[r2SCAN meta-GGA] Y2GaSi (space group Amm2): shear modulus = 62 GPa, Young's modulus = 149 GPa
[r2SCAN meta-GGA] TiPd5 (space group Cmmm): shear modulus = 70 GPa, Young's modulus = 188 GPa
[r2SCAN meta-GGA] Gd2AsO5 (space group P4/n): shear modulus = 76 GPa, Young's modulus = 194 GPa
[r2SCAN meta-GGA] Mg7Au2In (space group C2/m): shear modulus = 23 GPa, Young's modulus = 61 GPa
[r2SCAN meta-GGA] trigonal Tb2Cd7 (space group P-3m1, #164): shear modulus = 19 GPa, Young's modulus = 51 GPa
[r2SCAN meta-GGA] trigonal FeCo4Al (space group P3m1, #156): shear modulus = 107 GPa, Young's modulus = 269 GPa
[r2SCAN meta-GGA] rhombohedral Mg2OsCu3 (space group R-3m, #166): shear modulus = 50 GPa, Young's modulus = 132 GPa
[r2SCAN meta-GGA] tetragonal Pd3Cu3Ga2 (space group P-4m2, #115): shear modulus = 53 GPa, Young's modulus = 143 GPa